{"formula": "AlB5N4P2", "sg": "P3m1, trigonal", "xc": "RPBE", "remark": "doubtful: it includes the strain energy of another functional's geometry", "heat of formation [eV/atom]": 0.1}
{"formula": "AgGaSeTe", "sg": "Fmmm", "xc": "PBEsol", "heat of formation [eV/atom]": -0.2}